DFT results

Q: What does mBEEF give for Cs₃WO₃F₃ in R3?
A: The formation energy from the elements is -2.7 eV atom⁻¹.

Task: estimate the r²SCAN+D4 result for Sb₅AsP₆ in P31m.
Answer: formation energy from the elements 0.1 eV atom⁻¹

Task: estimate the SOGGA result for Ba₂CuAgN (barium copper silver nitride) in P4/mmm.
Answer: formation energy from the elements -0.3 eV atom⁻¹

Task: estimate the DFT (r2SCAN) result for BaCaGeBi in Pmmm.
Answer: formation energy from the elements -0.6 eV atom⁻¹

Q: What does WC give for Sr₂CN₂O in R3̄m (remark: doubtful: it includes the strain energy of another functional's geometry)?
A: The formation energy from the elements is -1.5 eV atom⁻¹.

Q: What does revTPSS give for SrCaNCl in R-3m?
A: The formation energy from the elements is -1.5 eV atom⁻¹.

Task: estimate the DFT (LDA) result for Cd₂SSe in I4̄2d.
Answer: formation energy from the elements -0.6 eV atom⁻¹

Task: estimate the WC result for Mg₆In₂N (magnesium indium nitride) in Fm3̄m.
Answer: formation energy from the elements -0.3 eV atom⁻¹